Calculations on the band of the O-H stretch of hydrogen-bonded OH bonded to Hf and Si (one mode per cell) at the reacting site before the step O-HfCl3* + H2Se → O-HfCl2(SeH)* + HCl (earlier: HfCl4 binds at O-H and loses Cl as HCl) on α-cristobalite SiO2(101) with 4.9 single silanols per nm² (1.6 nm² cell) with r2SCAN+rVV10 (remark: not checked against measurements) yield an infrared intensity (per cell, field normal to the surface) of 0.5 km/mol. With r2SCAN+rVV10, we obtain for the band of the bend of SiH bonded to three Si (4 modes per cell) beside the reacting site before the step Si2H6(g) → SiH3* + SiH3* (at two bonded surface atoms (bare Ge and bare Ge)) on otherwise H-covered Si(110) (1.3 nm² cell) (remark: not checked against measurements) an infrared intensity (per cell, field normal to the surface) of 2.3 km/mol.